Computed values

r²SCAN+rVV10 predicts that Fe substituting for Ru in RuAgF6 in P-31c (1 in 6) has a calculated widest band gap in the vicinity of the Fermi level of 0.794 eV and a calculated occupied-unoccupied gap of 0.794 eV.
DFT-r2SCAN predicts that Al3InN2P2 in P3m1, #156 has a bulk modulus K of 111 GPa.
DFT-PBEsol predicts that the (11-20) surface of NiGeO3 in R-3 (9.9 Å film) has a surface energy σ of 1.47 J/m2.
PBEsol+U gives 211 MAX phase AlTi2C a DOS within ~0.4 eV of E_F of 0.371 states/eV per atom.
optPBE-vdW gives Pd3Cr in Fmmm, #69 a DOS within ~0.4 eV of E_F of 1.160 states/eV per atom and a maximum local spin moment of 3.041 μ_B.
DFT-r2SCAN predicts that substitutional N on the O site (N_O) in Nb6O in C2/m, #12 (1 in 4) has a cell length a of 4.900 angstrom, a cell parameter along the b axis of 9.663 angstrom, a cell length c of 4.889 angstrom, an avg. dopant–NN distance (6 neighbors) of 2.170 angstrom and a change in cell volume per atom of 0.033 %.
DFT-HSE06 gives the Sn6Rh4Ba(001) surface in I-42m, #121 (4.8 Å film) (remark: doubtful: it includes the strain energy of another functional's geometry) a surface energy σ of 1.06 J/m2.
HISS predicts that the Mg2SeTe(11-20) surface in R-3m, #166 (12.1 Å film) has an electron affinity χ of 3.59 eV.
rev-vdW-DF2 predicts that substitutional Au on the Pd site (Au_Pd) (next to 8 Pd and 4 Pt) in Pd3Pt2 in I4/mmm, #139 (1 in 15) has a DOS within ~0.4 eV of E_F of 1.615 states/eV per atom.
DFT-r2SCAN predicts that neutral antisite In on the La sublattice (In_La) in InLaO in P4/nmm, #129 (24-atom cell) has a DOS within ~0.4 eV of E_F of 0.358 states/eV per atom.
MACE-MPA-0 (machine-learned potential) predicts that the Ga2Ni5Pt2(110) surface in C2/m, #12 (10.1 Å film) has a surface energy σ of 2.00 J/m2.
DFT-r2SCAN predicts that the (10-10) surface of Pb2CdSe3 in P-3m1 (14.6 Å film) has an electron affinity χ of 3.79 eV.
DFT-HSE06 gives the GaSc4C2Sb(11-20) surface in P-6m2, #187 (8.3 Å film) a DOS within ~0.2 eV of E_F of 0.223 states/eV per atom.
DFT-r2SCAN gives Ag substituting for Al in MoSi2-type Au2Al in I4/mmm (1 in 9) a substitutional energy of 1.05 eV.
vdW-DF3-opt2 predicts that substitutional Mg on the In site (Mg_In) in Al3InAu2 in P-4m2, #115 (1 in 4) has a substitutional energy of -0.62 eV.
GAM gives a neutral Sc vacancy in Sc3SiC in Pm-3m (40-atom cell) a DOS within ~0.4 eV of E_F of 0.351 states/eV per atom.